Cs3TaTe2S2 (Pnma) / r2SCAN+rVV10 / ΔEf: -1.30 eV per atom
Cd3Be11Te14 (P-4m2) / r2SCAN+rVV10 / ΔEf: -0.44 eV per atom
Cu3Ga (Fm-3m) / r2SCAN / shear modulus G: 33 GPa / Young's modulus E: 93 GPa
ScRuGe (P-62m), element: Ge / r2SCAN, harmonic / lowest Γ-point optical phonon frequency (r2SCAN, negative if imaginary): 122 cm^-1 / highest optical phonon frequency at the Gamma point calculated with r2SCAN without LO/TO splitting: 316 cm^-1 / r2SCAN frequency of the softest cell-doubling mode (imaginary shown as negative): 81 cm^-1 / r2SCAN imaginary soft-mode frequency (most negative value, 0 if none): 0 cm^-1 / maximum phonon frequency (r2SCAN): 322 cm^-1 / centre of gravity of the r²SCAN vibrational density of states: 198 cm^-1